First-principles data

crystal & symmetry & functional & result \\
\hline
In2Al2NSb3 & Pmm2 & r2SCAN meta-GGA & DOS near EF (about ±0.4 eV) 0.151 states/eV per atom \\
ScTi5W2Zn4 & I4/mmm & r²SCAN+D3(BJ)-ATM & DOS near EF (about ±0.4 eV) 0.790 states/eV per atom; spin polarization around the Fermi energy -3.86 %; largest local magnetic moment (spin contribution) 1.018 μB \\